First-principles data

When tetraisopropoxohafnium adsorbed on a full inhibitor layer of (dimethylamino)trimethylsilane (bound by SiMe3(NMe2) + H* → SiC3H9* + C2H7N; 2.8 per nm²) on amorphous SiO$_2$ with 4.1 OH/nm² (1.45 nm² of surface per supercell) is calculated with HSE06-D3(BJ)//r²SCAN+rVV10 (remark: not checked against measurements; one patch of a glass that a learned potential made; the slab has a lower form), the molecular adsorption energy (negative if bound) is -0.91 eV.
When tetrakis(ethylmethylamido)hafnium adsorbed on a full inhibitor layer of acetic acid (bound by AcOH + OH* → C2H3O2* + H2O; 6.7 per nm²), less one molecule per cell, on amorphous HfO$_2$ with 6.7 OH/nm² (1.19 nm² of surface per supercell) is calculated with r²SCAN+rVV10 (remark: not checked against measurements; crowded by its periodic images; one patch of a glass that a learned potential made), the molecular adsorption energy (negative if bound) is -0.90 eV.
When (cyclopentadienyl)tris(dimethylamido)hafnium adsorbed on a full inhibitor layer of N,N-dimethylaniline (bound by PhNMe2 → C8H10N* + ½ H2; 1.9 per nm²) on clean Ru(0001) (1.57 nm² of surface per supercell) is calculated with rev-vdW-DF2//r²SCAN+rVV10 (remark: not checked against measurements), the molecular adsorption energy (negative if bound) is -0.67 eV.
We ran r²SCAN+rVV10 on bis(tert-butylimido)bis(dimethylamido)molybdenum adsorbed on a full inhibitor layer of ethanol (bound by EtOH → C2H5O* + ½ H2; 6.7 per nm²) on bare TiN(100) (1.78 nm² cell) (remark: not checked against measurements) and found that its molecular adsorption energy (negative if bound) is -0.65 eV.
When MoOCl4 adsorbed on a full inhibitor layer of butylphosphonic acid (bound by BuPO3H2 + OH* → PC4H10O3* + H2O; 5.4 per nm²), less one molecule per cell, on amorphous Al$_2$O$_3$ with 7.2 OH/nm² (1.11 nm² of surface per supercell) is calculated with HSE06-D3(BJ)//r²SCAN+rVV10 (remark: not checked against measurements; includes a rearrangement of the surface; one patch of a glass that a learned potential made; the reference layer relaxed to a lower form; the slab has a lower form), the molecular adsorption energy (negative if bound) is -1.03 eV.
We ran r²SCAN+rVV10 on bis(acetylacetonato)dioxomolybdenum adsorbed on a full inhibitor layer of bis(dimethylamino)dimethylsilane (bound by SiMe2(NMe2)2 → SiC6H17N2* + ½ H2; 2.0 per nm²) on clean Mo(110) (1.54 nm² of surface per supercell) (remark: not checked against measurements; it binds more strongly between the inhibitors; the adsorbed precursor is ionized, so this holds only at about one per cell) and found that its molecular adsorption energy (negative if bound) is -1.22 eV.
We ran optB88-vdW//r²SCAN+rVV10 on tetrakis(tert-butoxo)hafnium adsorbed on a full inhibitor layer of pyridine (bound by pyridine → C5H4N* + ½ H2; 4.7 per nm²) on clean Cu(111) (1.48 nm² of surface per supercell) (remark: not checked against measurements) and found that its molecular adsorption energy (negative if bound) is -1.17 eV.
When (dimethylamino)trimethylsilane adsorbed on (0001) surface of β-Si$_3$N$_4$ bearing 6.0 chlorine atoms and 6.0 NH groups per square nanometer (1.50 nm² of surface per supercell) is calculated with optB88-vdW//r²SCAN+rVV10 (remark: not checked against measurements), the molecular adsorption energy (negative if bound) is -0.57 eV.
We ran rev-vdW-DF2//r²SCAN+rVV10 on tris(cyclopentadienyl)lanthanum adsorbed on clean W(110) (1.13 nm² of surface per supercell) (remark: this method missed its lab check on desorption; crowded by its periodic images; the adsorbed molecule has a nearly broken bond) and found that its molecular adsorption energy (negative if bound) is -3.13 eV.
When HfCl4 adsorbed on a full inhibitor layer of (dimethylamino)trimethylsilane (bound by SiMe3(NMe2) + H* → SiC3H9* + C2H7N; 2.8 per nm²), less one molecule per cell, on Cu$_2$O(100) surface bearing 5.6 bridging OH groups per nm², representing the native oxide of copper (1.43 nm² of surface per supercell) is calculated with HSE06-D3(BJ)//r²SCAN+rVV10 (remark: not checked against measurements; includes a rearrangement of the surface), the molecular adsorption energy (negative if bound) is -1.71 eV.
When tetrakis(dimethylamido)hafnium adsorbed on a full inhibitor layer of 3-hexyne (bound by hexyne + H* → C6H11*; 2.7 per nm²) on amorphous TiO$_2$ with 4.1 OH/nm² (1.46 nm² of surface per supercell) is calculated with optB88-vdW//r²SCAN+rVV10 (remark: not checked against measurements; one patch of a glass that a learned potential made), the molecular adsorption energy (negative if bound) is -0.94 eV.
When H2O adsorbed on a full inhibitor layer of (dimethylamino)trimethylsilane (bound by SiMe3(NMe2) + H* → SiC3H9* + C2H7N; 2.7 per nm²) on amorphous MoO$_3$ slab with a surface OH density of 4.1 per nm², modeling the native oxide on molybdenum (1.46 nm² of surface per supercell) is calculated with ωB97M-V//r²SCAN+rVV10 (remark: r2SCAN+rVV10 missed its lab check on layers' densities and losses; one patch of a glass that a learned potential made), the molecular adsorption energy (negative if bound) is -0.40 eV.
We ran RPBE//r²SCAN+rVV10 on MoO2Cl2 adsorbed on clean Co(0001) (0.84 nm² of surface per supercell) (remark: not checked against measurements) and found that its molecular adsorption energy (negative if bound) is -0.46 eV.
When trimethoxy(propyl)silane adsorbed on amorphous Ta$_2$O$_5$ with 4.7 OH/nm² (1.27 nm² of surface per supercell) is calculated with HSE06-D3(BJ)//r²SCAN+rVV10 (remark: not checked against measurements; one patch of a glass that a learned potential made; the slab has a lower form), the molecular adsorption energy (negative if bound) is -1.70 eV.
When bis(2,4-dimethylpentadienyl)ruthenium adsorbed on amorphous WO$_3$ surface bearing 4.1 OH groups per square nanometer, a model of the native oxide on W metal (1.46 nm² of surface per supercell) is calculated with optB88-vdW//r²SCAN+rVV10 (remark: not checked against measurements; one patch of a glass that a learned potential made), the molecular adsorption energy (negative if bound) is -1.35 eV.
We ran HSE06-D3(BJ)//r²SCAN+rVV10 on (cyclopentadienyl)tris(dimethylamido)hafnium adsorbed on AlN(0001) with θ(NH$_2$) = 0.75 and θ(NH$_3$) = 0.25 per top-layer Al atom (1.00 nm² of surface per supercell) (remark: not checked against measurements; the polar slab has an unscreened field) and found that its molecular adsorption energy (negative if bound) is -0.83 eV.